At the r2SCAN level, rhombohedral BaRhInSn (space group #160) (remark: metallic, and in good metals electrons carry most of the heat) shows an electronic thermal conductivity by Wiedemann Franz at 300 K of 14 W/(m K), a bulk over shear modulus of 2.34, a longitudinal sound speed of 3.57 km/s, a transverse sound speed of 1.86 km/s, a mean sound speed of 2.09 km/s, a Debye temperature of 203 K and a minimum lattice thermal conductivity of 0.44 W/(m K).